First-principles data

W<sub>2</sub>MoSi<sub>6</sub> (Fmmm), indium-for-silicon substitution (next to 3 Mo, 5 Si and 2 W), 1 in 18
functional: DFT-PBEsol
energy of substitution: 2.41 eV